Computed values

Crystal; Space group; Case; Method; Remark; Result
ZnPdRh2Sc4; R-3m, No. 166; -; DFT-HSE06; -; average DOS within approximately ±0.4 eV of the Fermi level 0.449 states/eV per atom
ScPd2Cu; P4/mmm; Cd substituting for Pd, 1 in 16; DFT-r2SCAN; -; average DOS within approximately ±0.4 eV of the Fermi level 0.471 states/eV per atom
PtPd8Cu2; C2/m, No. 12; -; MS1; -; average DOS within approximately ±0.4 eV of the Fermi level 1.283 states/eV per atom
HfCrAl6; P4/mmm; Ni substituting for Cr, 1 in 4; DFT-PBEsol; -; "average DOS within approximately ±0.4 eV of the Fermi level 0.377 states/eV per atom; spin polarization around the Fermi energy -3.82 %; net spin magnetic moment per cell 4.613 μ_B; maximum local spin moment 1.961 μ_B"
Ga3Ba2Si; Fmmm, No. 69; neutral antisite Ga on the Si sublattice (GaSi), 24-atom supercell; DFT-HSE06; -; average DOS within approximately ±0.4 eV of the Fermi level 0.387 states/eV per atom
W2Nb2S5Se3; Pm, No. 6; -; TM; -; average DOS within approximately ±0.4 eV of the Fermi level 0.505 states/eV per atom
Mo3Nb3Si2; R32, No. 155; -; DFT-PBEsol; -; average DOS within approximately ±0.4 eV of the Fermi level 0.454 states/eV per atom
FeNa6S4; P6_3mc, No. 186; substitutional Bi impurity at the Fe site (BiFe), 1-in-4 replacement; DFT-r2SCAN; doubtful: the run may have ended in a false, metastable or unconverged electronic or spin state; "average DOS within approximately ±0.4 eV of the Fermi level 0.206 states/eV per atom; spin polarization around the Fermi energy -92.88 %"